compound, space group, system, theory, remark, result
NbRh, P2/m, "r2SCAN structure, axes b < a < c", LAK + Boltzmann transport with a constant mean free path, the same calculation in r2SCAN missed its lab check; the lattice has imaginary phonons at 295 K in one or more functionals, orientationally averaged weak-field ordinary Hall coefficient at 295 K 0.637 ×10⁻¹⁰ m³/C
orthorhombic ZrBi2, "Pnnm, orthorhombic", "structure optimized with r2SCAN, axes chosen so that b > a > c", PBEsol + Boltzmann transport with a constant relaxation time, "the same calculation in r2SCAN missed its lab check on Hall coefficients for a constant mean free path; without dispersion, so weakly bound layers or chains may lie too far apart; the mean Hall coefficient's sign depends on the scattering that is assumed; so anisotropic that a polycrystal's value can lie far from the mean", "ordinary Hall coefficient for B ∥ a and ωcτ ≪ 1 at 295 K (RH < 0 for electrons) -4.62 ×10⁻¹⁰ m³/C; weak-field ordinary Hall coefficient at 295 K with the magnetic field along the b axis -24.6 ×10⁻¹⁰ m³/C; RH (ordinary, B → 0, B ∥ c, T = 295 K, negative if electron-like) -34.2 ×10⁻¹⁰ m³/C; orientationally averaged weak-field ordinary Hall coefficient at 295 K -21.2 ×10⁻¹⁰ m³/C"